{"formula": "Rb2NaP", "sg": "P63/mmc, #194", "case": "point defect Vac(Na)[0], 32-atom host supercell", "xc": "DFT (r2SCAN)", "total spin magnetic moment of the cell [μB]": 1, "maximum local spin moment [μB]": 0.258}
{"formula": "Ba2LaTaO6", "sg": "R-3, #148", "case": "point defect Fe(Ta), 1/4 substitution", "xc": "DFT (r2SCAN)", "total spin magnetic moment of the cell [μB]": 3, "maximum local spin moment [μB]": 2.612}